Simulation summary

Calculations on Cs3PtO4 (I4/mmm) with r2SCAN+rVV10 yield a density of 6.13 g/cm³, an energy above competing phases of -65 meV/atom and a cohesive energy of 3.75 eV/atom. Calculations on Bi2BaNa4 (R-3m) with r2SCAN+rVV10 yield a density of 4.71 g/cm³, an energy above competing phases of 13 meV/atom and a cohesive energy of 2.38 eV/atom. Calculations on Co2MnP (I-4) with r2SCAN meta-GGA yield a density of 7.46 g/cm³, an energy above competing phases of 106 meV/atom, a cohesive energy of 4.39 eV/atom and a states at Fermi level of 0.29 per eV per atom. With r2SCAN+rVV10, we obtain for AlLaAg2S4 (I-42m) a volume of 21 Å³/atom.